{"formula": "FrPbSb", "sg": "C2/m", "case": "(110) surface, 8.6 Å film", "xc": "r2SCAN+SOC", "ionization energy [eV]": 3.61}
{"formula": "TaNbO5", "sg": "C2", "case": "neutral Ta-on-Nb antisite defect, 28-atom cell", "xc": "GW (G₀W₀@r2SCAN)", "theoretical largest E_g near the Fermi energy [eV]": 4.285, "theoretical HOMO-LUMO gap [eV]": 4.285}